Task: estimate the vdW-DF result for inverse Heusler Mn₂RuSi in No. 216 (remark: doubtful).
Answer: theoretical band gap E_g 0.00 eV

Q: What does GGA-PBEsol give for a (010) slab of monoclinic ordered HgSe₀.₂Te₀.₈ in No. 8 (t_film = 6.8 Å)?
A: The theoretical band gap E_g is 0.71 eV.